Calculated properties

r2SCAN+rVV10 run on PdSiSe3 (C2/m), +2% uniaxial strain along [100], other dimensions held finished: effective mass of electrons = 0.39 mₑ